Calculated properties

Bi2SbZr4 [I-42d], 121Sb Mössbauer parameters | DFT-r2SCAN | isomer shift against InSb (Sb) 1.99 mm/s | quadrupole coupling (Sb) -2.35 mm/s | field gradient Vzz (Sb) 5.37 ×10²¹ V/m² | field gradient's asymmetry (Sb) 0.00
Ca4CrN4 [P-1] | DFT-r2SCAN | Neel temperature 47 K | mean field temperature 81 K | Curie Weiss temperature -45 K | magnon bandwidth 27 meV | fastest magnon speed 8.8 km/s | slowest magnon speed 6.1 km/s
AlCoIrTi [F-43m] | DFT-r2SCAN | states at Fermi level with spin-orbit coupling 0.28 per eV per atom | cohesive energy with spin-orbit coupling 5.71 eV/atom
ordered Ta0.5Nb0.5Pd [Pmmm] | DFT-r2SCAN | mean Bader basin volume (Ta) 14.8 Å³ | mean Bader basin volume (Nb) 14.4 Å³ | mean Bader basin volume (Pd) 17.6 Å³